First-principles data

1. (110) CoPt3Ni2 surface (#123), 5.7 Å thick film: DFT-LDA WF 5.47 eV
2. (110) Ta2GaAl surface (#47), 11.6 Å thick film: DFT (PBEsol) calculated electronic band gap 0.00 eV
3. nickel monosilicide (NiSi), film with its surfaces parallel to the (001) planes, thickness of about 11 Å, with substitution of the outermost Ni by Pt: DFT (PBEsol) WF 4.65 eV
4. C15 Mg2La, Ag on the Mg site, 1 out of 16: r2SCAN meta-GGA density of states within about 0.4 eV of the Fermi energy 0.861 states/eV per atom
5. chalcopyrite magnesium silicon nitride, neutral N monovacancy, 32 atoms/cell: DFT (PBEsol) net spin magnetization integrated over the cell 0.926 μB, largest on-site spin moment 0.112 μB
6. SnGe (#156), neutral Sn monovacancy (next to 4 Sn), 32-atom supercell, Sn-rich conditions: MS2 (remark: doubtful: it includes the strain energy of another functional's geometry) formation enthalpy 1.11 eV
7. NiCu4, film with its surfaces parallel to the (001) planes, thickness ≈ 11 Å, indexed as {311} in the underlying cubic cell, Fe substituted for the outermost Cu: BLYP WF 3.41 eV
8. Hf2ZrTiS8 (#10): rev-vdW-DF2 (remark: doubtful: it includes the strain energy of another functional's geometry) HfZrS4–HfTiS4 mixing energy (P-3m1 endmembers as reference) 2.567 meV atom⁻¹
9. L10 TiGa (P4/mmm), (101) surface, 9.1 Å film: DFT (PBE) (remark: doubtful: it includes the strain energy of another functional's geometry) specific surface energy 1.49 J/m2
10. TaSiAs (P4/nmm), neutral B interstitial, under +1% of biaxial strain in the (001) plane, 24-atom cell: SCAN density of states within about 0.4 eV of the Fermi energy 0.223 states/eV per atom
11. (010) TaW3Si8 surface (#65), 7.9 Å thick film: DFT (PBEsol) specific surface energy 2.58 J/m2
12. (11-20) Ga3AlAs2Sb2 surface (#156), 6.3 Å thick film: PBE+D3 (remark: doubtful: it includes the strain energy of another functional's geometry) specific surface energy 0.64 J/m2
13. IrWO5 (#6): DFT (PBEsol) lattice constant a 3.920 Å, lattice constant b 3.774 Å, lattice parameter c 6.478 Å, density 8.290 g/cm³, average nearest-neighbor distance 1.893 Å, mean nearest-neighbour (NN) distance of tungsten for a coordination number of 6 1.933 Å
14. ThOs2Si2 (I4/mmm), Ru substituting for Os, 1 in 10: rVV10 density of states within about 0.4 eV of the Fermi energy 0.481 states/eV per atom
15. TiGeSi2O8 (#5): DFT (PBEsol) formation energy from the elements -2.57 eV per atom
16. Ge2Si5C (#25), neutral Si monovacancy (site 2 of 3), 32 atoms/cell: DFT (PBEsol) density of states within about 0.4 eV of the Fermi energy 0.111 states/eV per atom
17. W2MoSi6 (#21), Ta on the Mo site, 1 out of 4: DFT (PBE) (remark: doubtful: it includes the strain energy of another functional's geometry) substitution energy E_sub 0.01 eV
18. (010) TiTaSi4 surface (#38), 7.1 Å thick film: DFT (PBEsol) WF 4.70 eV
19. (10-10) wurtzite cadmium monoxide surface, 9.4 Å thick film: r2SCAN meta-GGA ionization potential 5.69 eV
20. TiMoS4 (#187), neutral S-on-Ti antisite defect, 24-atom supercell, referenced to the pure elements: PET-MAD-S 1.6 (machine-learned potential) (remark: doubtful: it includes the strain energy of another functional's geometry) formation enthalpy 5.64 eV
21. PdNiSi2 (#31): PBE+rVV10L density of states within about 0.2 eV of the Fermi energy 0.291 states/eV per atom
22. (110) MoRuSi surface (#216), 4.1 Å thick film: r2SCAN meta-GGA density of states within about 0.2 eV of the Fermi energy 0.717 states/eV per atom
23. Ti3SnO8 (#148): PBEsol+U (remark: doubtful: it includes the strain energy of another functional's geometry) SnO2–TiO2 mixing energy (Pa-3 endmembers as reference) 3.695 meV atom⁻¹
24. (001) C49-titanium disilicide surface, 8.9 Å thick film: DFT (PBEsol) average nearest-neighbor distance 2.464 Å, z_max − z_min of the slab's atomic positions 7.334 Å, minimum interatomic distance 2.366 Å
25. YScN2 (C2/m), (010) surface, 8.3 Å film: RPBE (remark: doubtful: it includes the strain energy of another functional's geometry) specific surface energy 2.28 J/m2
26. TiNbO4 (#65): DFT (PBEsol) mean atomic volume 11.0 Å3/atom
27. WMoSeTe3 (#164): revPBE calculated largest E_g near the Fermi energy 0.377 eV, calculated energy of the lowest unoccupied state relative to the highest occupied state 0.377 eV
28. (010) Cd4SSe3 surface (#8), 6.4 Å thick film: DFT (PBEsol) average nearest-neighbor distance 2.539 Å, z_max − z_min of the slab's atomic positions 4.639 Å, minimum interatomic distance 2.446 Å
29. Ti3Ta2Si3 (#40), Al on the Si site (site 3 of 3), 1 out of 12: rev-vdW-DF2 density of states within about 0.4 eV of the Fermi energy 0.749 states/eV per atom
30. L12 Fe3Pt: WC net spin moment 1.94 μ_B/atom [expt.: saturation moment per atom = 2.2 μB (Cu3Au (L1_2) type, ordered, extrapolated to 0 K, magnetization)]
31. rhombohedral germanium(II) telluride: PBE0@PBE calculated smallest valence-to-conduction band gap at the same k-point 1.212 eV
32. (010) BaSbBr surface (#43), 5.1 Å thick film: DFT (PBEsol) CBM depth below vacuum 2.73 eV